{"formula": "amorphous InGaZnO4 containing an O_i defect", "case": "site forming a peroxide in charge state 0, one O bonded to Ga (1.91 Å) and In (2.63 Å), the other to two In (2.17 and 2.24 Å), Fermi level at the CBM, relative to ½O2", "xc": "DFT-HSE06", "remark": "a learned potential made the glass; not checked against measurements, and a related check on crystals missed; one site in one model; includes a lasting rearrangement of the glass", "formation energy (charge -2) [eV]": -1.34}
{"formula": "otherwise hydrogen-covered silicon (110) surface", "case": "reaction SnCl2(g) → SnCl2* (addition to dangling bonds; the Sn atom bridges the two sites) at two bonded surface atoms (bare Si and bare Si), 1.25 nm² surface cell", "xc": "transition-state theory on HSE06-D3(BJ)//r²SCAN+rVV10 with a ωB97M-V cluster correction", "remark": "r2SCAN+rVV10 missed its lab check on barriers; a barrierless path may exist; a lower path may exist", "log10 of the rate of crossing the barrier in s⁻¹ (from the gas at 1 Torr, per free site, 1000 °C)": 4.0, "log10 of the rate constant of crossing the barrier in s⁻¹ (from the adsorbed state, 400 °C)": 11.0, "log10 of the rate constant of crossing the barrier in s⁻¹ (from the adsorbed state, 600 °C)": 11.3, "log10 of the rate constant of crossing the barrier in s⁻¹ (from the adsorbed state, 800 °C)": 11.5, "log10 of the rate constant of crossing the barrier in s⁻¹ (from the adsorbed state, 1000 °C)": 11.7}
{"formula": "a-In–Ga–Zn–O with cation ratio In:Ga:Zn = 1:1:4", "case": "O atom (bonded to 1 Ga and 2 Zn; 3.99 Å from the defect) at an O vacancy (charge 0; the missing O was bonded to 1 In and 3 Zn; nearest metals Zn at 1.5 Å, Zn at 1.7 Å, In at 1.9 Å, Zn at 2.5 Å and Zn at 3.6 Å)", "xc": "DFT-r2SCAN", "remark": "such values missed their lab check; a learned potential made the glass", "quadrupole coupling C_Q of ¹⁷O [MHz]": 5.34, "field-gradient asymmetry η": 0.28}
{"formula": "electron-attachment-induced NH2 loss from gas-phase Sc(NH2)3 giving Sc(NH2)2⁻", "xc": "CCSD(T)//ωB97X-D3(BJ)", "remark": "not checked against measurements", "thermochemical threshold energy at 0 K [eV]": 3.62}
{"formula": "amorphous Ga2O3 containing an O_i defect", "case": "at a site where it relaxes in charge state 0 to a peroxide ion, with O–Ga bonds of 1.97 and 2.01 Å on one O and 1.88 and 2.12 Å on the other", "xc": "DFT-HSE06", "remark": "a learned potential made the glass; not checked against measurements, and a related check on crystals missed; one site in one model", "transition level above valence band (0/-2) [eV]": 1.85}
{"formula": "gas-phase reaction NbI5 + H2O → NbI4(OH) + HI", "xc": "CCSD(T)//PBE0-D3(BJ)", "remark": "not checked against measurements; the barrier from the reactants' complex may be much higher", "activation enthalpy at 298 K (one step, from separated reactants) [kJ/mol]": 29.7}
{"formula": "H_i in a-In-Ga-Zn-O (In:Ga:Zn = 4:1:1)", "case": "model 4 (174 atoms/cell)", "xc": "DFT-r2SCAN", "remark": "a learned potential made the glass; the activation energy is too high, to judge by measurements", "long-range migration barrier from the deepest site (charge +1) [eV]": 1.42}
{"formula": "Ca-doped m-ZrO2 (P21/c), 3.12 cat% Ca, with 1.56% compensating O vacancies", "case": "coherent with the (001) plane of the polar phase at +1% biaxial strain, in its own most stable orientation, one SQS supercell (Zr31CaO63)", "xc": "HSE06 on r²SCAN+rVV10 geometries", "remark": "not checked against measurements", "energy relative to the polar Pca21 film [meV per formula unit]": -52.0}
{"formula": "fluorinated α-Al2O3(0001), with 10.2 F per nm²", "case": "reaction Al* + 3 F* + 2 H(Me2amd)(g) → Al vacancy + AlF(Me2amd)2(g) + 2 HF(g) (Me2amd = N,N'-dimethylacetamidinate) at a top Al atom (originally bonded to 3 F and 3 O), in a rebuilt form of the surface, 1.37 nm² cell", "xc": "rev-vdW-DF2//r²SCAN+rVV10", "remark": "r2SCAN+rVV10 missed its lab check on which materials etch; the starting site has a lower form; the surface has many rebuilt forms, and lower ones may exist", "overall reaction energy per atom removed [eV]": 4.27}
{"formula": "Si-Si scission by NH3(aq) (Si model cluster: SiH(SiH3)2-SiH3)", "case": "adduct-free direct pathway, 1 M etchant, 3 added explicit waters", "xc": "ωB97M-V/SMD//B3LYP-D4", "remark": "this method missed its lab check; the change with temperature is unreliable", "Gibbs energy barrier at 80 °C (largest rise from the reactants or any minimum reached first) [kJ/mol]": 159.1, "log10 of the Eyring rate per bond in s⁻¹ (80 °C, 1 mol/L of etchant)": -10.7}
{"formula": "nitrogen incorporated in place of oxygen in an amorphous Ga-Zn-O network (Ga-to-Zn ratio of 5 to 1)", "case": "O site, originally CN = 3 with r(O–Ga) = 1.82, 1.84, 1.95 Å", "xc": "DD-PBE0", "remark": "a learned potential made the glass; not checked against measurements, and a related check on crystals missed; a single hole may be bound too weakly; one site in one model; may include the glass's own relaxation; includes a lasting rearrangement of the glass", "effective correlation energy U [eV]": -0.69}
{"formula": "gas-phase reaction BMe2(OEt) → BMe(OEt) + Me", "xc": "r²SCAN-D4//PBE0-D3(BJ)", "remark": "not checked against measurements", "bond dissociation enthalpy at 298 K [kJ/mol]": 396.3}